Simulation summary

Task: estimate the r2SCAN+U result for Fe1 La1 O6 Te1 (space group P-31c, No. 163).
Answer: energy separation to the next valence band of the same spin 0.00 eV

Task: estimate the r2SCAN+rVV10 result for Ce2 Cs3 S6 Y1 (space group C2/m, No. 12).
Answer: energy separation to the next valence band of the same spin 0.00 eV and ΔE to VB top of opposite spin 2.03 eV

Task: estimate the r2SCAN+U result for F6 K1 Rb1 U1 (space group P-31c, No. 163).
Answer: energy separation to the next valence band of the same spin 0.00 eV

Task: estimate the r2SCAN+rVV10 result for Cl8 Hg1 K2 Re1 (space group P2/m, No. 10).
Answer: energy separation to the next valence band of the same spin 0.02 eV

Task: estimate the r2SCAN result for Cs2AcPuO6 (space group Fm-3m).
Answer: energy separation to the next valence band of the same spin 0.00 eV

Q: What does r2SCAN+U give for NaFeF3 (space group Cmcm)?
A: The energy separation to the next valence band of the same spin is 1.81 eV.

Q: What does r2SCAN+rVV10 give for As1 Ba5 O1 Sb2 (space group Cmc21, No. 36)?
A: The energy separation to the next valence band of the same spin is 0.00 eV.

Task: estimate the r2SCAN+U result for Co1 Ga1 O4 Rh1 (space group P4122, No. 91).
Answer: energy separation to the next valence band of the same spin 0.08 eV